{"formula": "amorphous InGaZnO4", "case": "nearest metal to an H on metal at an O vacancy holding two H (charge 0)", "xc": "r2SCAN", "remark": "such values missed their lab check; a learned potential made the glass; some sites include a lasting rearrangement of the glass", "mean absolute ⁷¹Ga quadrupolar coupling constant C_Q over 7 sites where that atom is Ga [MHz]": 14.6, "min abs(C_Q) of ⁷¹Ga for 7 sites with Ga as that atom [MHz]": 7.8, "magnitude of the strongest ⁷¹Ga NMR quadrupolar coupling C_Q among 7 such Ga sites [MHz]": 25.9, "1σ spread of the ⁷¹Ga NQCC (C_Q, absolute value) across 7 Ga-occupied sites [MHz]": 6.7}